Simulation summary

Calculations on H4NI (P4/nmm) with vdW-DF2 yield a second-order elastic constant C44 of 4.95 GPa and a Poisson's ratio (Voigt–Reuss–Hill average) of 0.280.

With PET-OMat-S (machine-learned potential), we obtain for Co2PtNi (I4/mmm) a second-order elastic constant C44 of 118.6 GPa, a Poisson's ratio (Voigt–Reuss–Hill average) of 0.260, a longitudinal wave velocity of the polycrystalline aggregate of 4.794 km s⁻¹, a polycrystalline shear wave velocity of 2.728 km s⁻¹ and a Debye characteristic temperature from elastic data of 392.6 K.